DFT results

formula; system; method; remark; core-level Cu 2p3/2 binding energy (from the Fermi level, calibrated to one measured line) [eV]; core-level Cu 2p3/2 binding-energy shift (relative to the substrate's own line) [eV]
bare Cu(111); "surface Cu atom (bonded to 9 Cu, and to N of the adsorbate; level with the adsorbate-free surface's top heavy atom) beside intact adsorbed Co(CO)3(NO), coverage 1.14 per nm²"; PBEsol ΔSCF on r2SCAN+rVV10 geometries; its lab check passed, but had no case like this; 932.69; -0.12